Calculated properties

| compound | symmetry | case | theory | remark | result |
|---|---|---|---|---|---|
| tetragonal Mn2FeNi | #99 | - | DFT (PBEsol) | doubtful | a 2.451 angstrom; unit cell dimension c 7.006 angstrom; volumetric mass density 8.853 g/cm3; average nearest-neighbor distance 2.443 angstrom; smallest interatomic separation 2.435 angstrom |
| GaAlPSb | R3m | As substituting for P, 1 in 7 | DFT (PBEsol) | - | a 4.114 angstrom; unit cell dimension c 20.25 angstrom; average nearest-neighbor distance at the 4-coordinate dopant site 2.520 angstrom; ΔV_atom/V_atom 0.825 % |
| rhombohedral BaSrTi2O6 | #160 | - | DFT (PBEsol) | - | a 5.573 angstrom; unit cell dimension c 13.68 angstrom |
| rhombohedral PbCdTe2 | #160 | Au substitutional on Cd, 1 in every 7 substituted | r²SCAN+D3(BJ) | - | a 4.527 angstrom; unit cell dimension c 25.48 angstrom; average nearest-neighbor distance at the 4-coordinate dopant site 2.693 angstrom; ΔV_atom/V_atom -1.615 % |
| Ga4TeSe3 | P3m1 | - | PBE+D3(BJ) | - | a 3.861 angstrom; unit cell dimension c 16.06 angstrom |
| cubic NiO | #225 | Cu substitutional on Ni, x_Cu = 6.25% | DFT (PBE) | not the ground state | a 4.213 angstrom; average nearest-neighbor distance at the 6-coordinate dopant site 2.177 angstrom; ΔV_atom/V_atom 0.017 % |
| β-CoAl | - | Ru substitutional on Co, x_Ru = 25% | DFT (PBE) | - | a 2.897 angstrom; average nearest-neighbor distance at the 8-coordinate dopant site 2.509 angstrom; ΔV_atom/V_atom 4.851 % |
| trigonal Ge7Si | #156 | - | DFT (PBEsol) | - | a 3.991 angstrom; unit cell dimension c 13.06 angstrom |